Calculated properties

1. C3 Nb5 Ti1 (space group R3, no. 146), neutral carbon monovacancy, 36 atoms per supercell: r²SCAN mean radial displacement of the defect's first coordination shell (positive outward) 0.065 Å, largest displacement of a host atom 0.097 Å
2. Ga2 In5 P3 Sb4 (space group Cm, no. 8), neutral phosphorus monovacancy (site 2 of 3), 42 atoms per supercell: r²SCAN mean radial displacement of the defect's first coordination shell (positive outward) -0.025 Å, largest displacement of a host atom 0.855 Å
3. Al3 Ir1 Ru2 Sc3 (space group P-62m, no. 189), neutral scandium monovacancy, 27 atoms per supercell: r²SCAN mean radial displacement of the defect's first coordination shell (positive outward) -0.032 Å, largest displacement of a host atom 0.215 Å
4. As1 In7 P3 Sb3 (space group Cm, no. 8), neutral indium monovacancy (site 5 of 7), 42 atoms per supercell: r²SCAN mean radial displacement of the defect's first coordination shell (positive outward) -0.481 Å, largest displacement of a host atom 0.518 Å